First-principles data

According to r²SCAN+D3(BJ)-ATM, a 2D slab of Ca$_2$HgBr$_6$ (calcium mercury bromide) (space group C2/m) (layer number N = 1) has an ionization energy of 7.49 eV.

At the r2SCAN level, chlorine substituting for nitrogen in Ti$_2$AlN (titanium aluminum nitride) (space group P6$_3$/mmc) (1/8 substitution) shows an electronic density of states near the Fermi level (within about 0.4 eV) of 0.441 states/eV per atom.

According to BEEF-vdW, a neutral Se vacancy (site 3 of 5) in MgZn6Se5Te2 (space group R3m) (42-atom cell, from the pure elements) (remark: doubtful: it includes the strain energy of another functional's geometry) has a defect formation enthalpy ΔH$_f$ of 3.08 eV.

According to r2SCAN, sodium substituting for calcium in ordered Ba$_{0.5}$Ca$_{0.5}$S (space group P6$_3$/mmc) (1/8 substitution) has an a of 4.247 Å, a unit-cell parameter c of 14.16 Å, a mean dopant–neighbour distance over the 6 closest atoms of 2.978 Å and a ΔV/V (per-atom volumes) of 0.375 %.

According to AM05, rhodium substituting for aluminum in cubic Pt$_3$Al (1/8 substitution) has an electronic density of states near the Fermi level (within about 0.4 eV) of 0.803 states/eV per atom.

At the r2SCAN level, tungsten substituting for tin (next to 6 Te) in ZrSnS$_2$Te$_2$ (space group P3m1) (1/8 substitution) (remark: doubtful: it includes the strain energy of another functional's geometry) shows a substitution energy of 0.79 eV.

According to SG4, the (1 0 0) surface of intermetallic AgCu$_3$ (space group P4/nmm) (5.5 Å thick) has an electronic density of states near the Fermi level (within about 0.2 eV) of 0.335 states/eV per atom.

At the r2SCAN level, carbon substituting for nitrogen (next to 1 Al and 3 Ga) in InGa$_3$Al$_2$N$_6$ (indium gallium aluminum nitride) (space group P31m) (1/18 substitution) shows a substitution energy of 4.03 eV.

According to r2SCAN, the (1 0 0) surface of intermetallic Co$_2$PtNi$_4$ (space group Imm2) (6.3 Å thick) has a workfunction of 4.43 eV.

At the PBEsol level, the (110) surface of RhNiCuZn (space group F-43m) (10.2 Å film) (remark: doubtful: the cells may be in different spin or electronic states, so their differences needn't come from the stated change) shows a γ$_{surf}$ of 1.97 J/m2.

According to GAM, the (001) surface of HfCo4Ge6 (space group I-42m) (12.8 Å film) (remark: doubtful: it includes the strain energy of another functional's geometry) has a γ$_{surf}$ of 1.02 J/m2.

At the vdW-DF-C09 level, intermetallic Sr$_3$LaMgIn$_3$ (space group R3m) shows an electronic density of states near the Fermi level (within about 0.4 eV) of 0.688 states/eV per atom.

At the r2SCAN level, ordered SnTe$_{0.25}$Se$_{0.75}$ (space group Pm$\bar{3}$m) shows a highest zone-center phonon frequency of the computed cell of 96.60 cm-1.

At the PBEsol level, the (1 0 0) surface of intermetallic FeCo$_2$Pt (space group I$\bar{4}$m2) (7.2 Å thick) shows a net spin moment of 1.69 Bohr magnetons per atom.

According to SOGGA, the (11$\bar{2}$0) surface of Zr$_4$AlC$_2$Sb (space group P$\bar{6}$m2) (5.0 Å thick) has an electronic density of states near the Fermi level (within about 0.2 eV) of 0.657 states/eV per atom.

According to HSE06, gallium substituting for copper in stannite-type Cu$_2$CdSiTe$_4$ (1/8 substitution) (remark: doubtful) has a calculated widest band gap in the vicinity of the Fermi level of 0.666 eV and a total spin magnetic moment of the cell of 0.000 μ_B.

At the r2SCAN level, zinc substituting for cobalt (6-fold site) in NiCo$_2$O$_4$ (nickel cobalt oxide) (space group Imma) (1/8 substitution) (remark: doubtful: the cells may differ in a second way, such as a distortion that only some of them made, so their differences needn't come from the stated change) shows a substitution energy of 0.36 eV.

At the r2SCAN level, molybdenum substituting for vanadium in a sheet of VSe$_5$ (vanadium selenide) (1/6 substitution) shows an a of 3.576 Å, a lattice constant b of 12.16 Å, a z$_{max}$ − z$_{min}$ of the atomic positions of 4.786 Å, a mean dopant–neighbour distance over the 8 closest atoms of 2.620 Å and a per-atom area change ΔA/A$_0$ of 0.670 %.

According to LDA, the (11-20) surface of 15R-ZnS (space group R3m) (5.7 Å film) (remark: doubtful: it includes the strain energy of another functional's geometry) has a γ$_{surf}$ of 0.66 J/m2.

At the MGGAC level, the (0 0 1) surface of intermetallic RuRh$_5$Al$_6$ (space group Immm) (6.3 Å thick) shows a workfunction of 4.76 eV.

At the r2SCAN level, niobium substituting for tantalum in AlB2-type TaB$_2$ (space group P6/mmm) (1/8 substitution) shows an a of 3.092 Å, a unit-cell parameter c of 3.317 Å, a mean dopant–neighbour distance over the 12 closest atoms of 2.440 Å and a ΔV/V (per-atom volumes) of 0.120 %.

According to HSE06, the (0001) surface of TaAlSi (tantalum aluminum silicide) (space group P3$_2$12) (11.2 Å thick) has a calculated band-gap energy of 0.00 eV.

At the r2SCAN level, a 2D slab of HfZrSnS$_6$ (hafnium zirconium tin sulfide) shows an E$_{vac}$ − E$_{CBM}$ of 5.87 eV.

According to HSE06, a neutral vacancy on the calcium sublattice (site 2 of 2) in Ca$_4$Mg$_3$H$_{14}$ (calcium magnesium hydride) (space group P31m) (supercell size: 63 atoms, reference: pure elements) (remark: doubtful: it includes the strain energy of another functional's geometry) has a defect formation enthalpy ΔH$_f$ of 7.78 eV.